NdCoAl4 (Pmma, orthorhombic) by DFT (r2SCAN) => electrons per atom (filled shells, Nd 5d) 2.4, band centre from the Fermi level (filled shells, Nd 5d) -2.67 eV, electrons per atom (filled shells, Co 3d) 8.1, band centre from the Fermi level (filled shells, Co 3d) -2.19 eV, electrons per atom (filled shells, Al 3p) 2.1, band centre from the Fermi level (filled shells, Al 3p) -3.71 eV
DyP (Fm-3m) by DFT (r2SCAN) => electrons per atom (filled shells, Dy 5d) 2.0, electrons per atom (filled shells, P 3p) 4.0, band centre from the Fermi level (filled shells, P 3p) -2.20 eV
Ta2NbTe6 (C2/m) by r²SCAN+rVV10 => electrons per atom (filled shells, Ta 5d) 4.1, band centre from the Fermi level (filled shells, Ta 5d) -2.55 eV, electrons per atom (filled shells, Nb 4d) 4.4, band centre from the Fermi level (filled shells, Nb 4d) -2.21 eV, electrons per atom (filled shells, Te 5s) 1.8, band centre from the Fermi level (filled shells, Te 5s) -11.33 eV
Ca2RuPtSn4 (Amm2, orthorhombic) by DFT (r2SCAN) => electrons per atom (filled shells, Ru 4d) 7.7, band centre from the Fermi level (filled shells, Ru 4d) -1.90 eV, electrons per atom (filled shells, Pt 5d) 9.1, band centre from the Fermi level (filled shells, Pt 5d) -3.76 eV, electrons per atom (filled shells, Sn 5s) 1.5, band centre from the Fermi level (filled shells, Sn 5s) -7.67 eV
EuInGe2O7 (C2) by DFT (r2SCAN) => electrons per atom (filled shells, O 2p) 5.0, band centre from the valence band top (filled shells, O 2p) -2.29 eV
Ni4Ir2Pt3 (C2/m, monoclinic) by DFT (r2SCAN) => electrons per atom (filled shells, Ni 3d) 8.7, band centre from the Fermi level (filled shells, Ni 3d) -2.20 eV, electrons per atom (filled shells, Ir 5d) 7.9, band centre from the Fermi level (filled shells, Ir 5d) -3.59 eV, electrons per atom (filled shells, Pt 5d) 9.0, band centre from the Fermi level (filled shells, Pt 5d) -3.81 eV
K3MoO3(PO4) (C2/m, monoclinic) by DFT (r2SCAN) => electrons per atom (filled shells, K 3p) 6.0, band centre from the valence band top (filled shells, K 3p) -11.48 eV, electrons per atom (filled shells, Mo 4d) 3.4, band centre from the valence band top (filled shells, Mo 4d) -3.85 eV, electrons per atom (filled shells, P 3p) 1.1, band centre from the valence band top (filled shells, P 3p) -4.66 eV
LaMn5Ge3 (Cmcm, orthorhombic) by DFT (r2SCAN) => electrons per atom (filled shells, Ge 4s) 1.5, band centre from the Fermi level (filled shells, Ge 4s) -9.25 eV, electrons per atom (filled shells, Ge 4p) 3.5, band centre from the Fermi level (filled shells, Ge 4p) -3.17 eV